DFT results

Formula, Space group, Case, Method, E_vac − EF [eV]
Nd₂Rh₂Pd₄B(112) surface, P4/mmm, -, r²SCAN, 4.08
Sr5Cr5O14, R-3m, (01-12) surface, r²SCAN, 3.45
NaIn2Ga, P4/mmm, (111) surface, PBEsol, 3.36
Cs₄O(101) surface, I4₁/amd, -, r2SCAN+rVV10, 1.79